Simulation summary

Compound  Space group  System  Method  Remark  Formation energy E_f [eV]
ZrIn2Ga  I4/mmm, no. 139  neutral zirconium monovacancy (V_Zr), 36-atom cell, chemical potentials of the pure elements  DFT (PBEsol)  -  2.74
Ba2PdCu3Sb4  P-4m2, no. 115  neutral barium monovacancy (V_Ba), 30-atom cell, chemical potentials of the pure elements  DFT (PBEsol)  -  3.84
bismuth(I) iodide  P-1, no. 2  neutral iodine monovacancy (V_I) (site 3 of 4), supercell of 32 atoms, under bismuth-rich conditions  r2SCAN+D3(BJ)  -  1.27
LaZnHfAs3  P21/m, no. 11  neutral arsenic-on-zinc antisite (As_Zn), 24-atom cell, chemical potentials of the pure elements  r2SCAN meta-GGA  -  2.27
Ba2UCu2S5  C2/m, no. 12  neutral copper-on-sulfur antisite (Cu_S) (site 1 of 3), 30-atom cell, chemical potentials of the pure elements  HSE06 hybrid DFT  doubtful: it includes the strain energy of another functional's geometry  4.52
Cu8In3Sn  Cm  neutral Cu vacancy (site 1 of 4), 36-atom cell, from the pure elements  BEEF-vdW  doubtful: it includes the strain energy of another functional's geometry  0.52
ZrTiSi2Se2  P4mm, no. 99  neutral silicon-on-selenium antisite (Si_Se) (4-fold site), 24-atom cell, chemical potentials of the pure elements  LAK  doubtful: it includes the strain energy of another functional's geometry  2.14
SiGe  R3  neutral Ge vacancy (next to 4 Si), 32-atom cell, Si-rich  DFT-LDA  doubtful: it includes the strain energy of another functional's geometry  1.87
indium(III) phosphide  -  neutral indium monovacancy (V_In), supercell of 32 atoms, under indium-rich conditions  DFT (PBEsol)  -  4.36
Y2NiZn7  P-4m2, no. 115  neutral native zinc interstitial (Zn_i), 30-atom cell, chemical potentials of the pure elements  AM05  doubtful: it includes the strain energy of another functional's geometry  0.32
Sc7CoCl12  R-3, no. 148  neutral cobalt-on-chlorine antisite (Co_Cl) (site 1 of 2), 40-atom cell, chemical potentials of the pure elements  HSE06 hybrid DFT  doubtful: it includes the strain energy of another functional's geometry  5.79
Mo4S4Se3Te  Cm  neutral Se vacancy (site 1 of 3), 24-atom cell, from the pure elements  HSE06+D3(BJ)  doubtful: it includes the strain energy of another functional's geometry  3.72